Calculated properties

| formula | space group | functional | Cs-site Vzz [×10²¹ V/m²] | (Vxx − Vyy)/Vzz at the Cs site | modulus of the cesium nuclear quadrupole coupling e²Qq/h [MHz] | highest ν_NQR(Cs) [MHz] | Fe-site Vzz [×10²¹ V/m²] | (Vxx − Vyy)/Vzz at the Fe site |
|---|---|---|---|---|---|---|---|---|
| CsFeS2O8 | No. 147 | r2SCAN+U | 5.02 | 0.00 | 0.417 | 0.089 | 0.068 | 0.74 |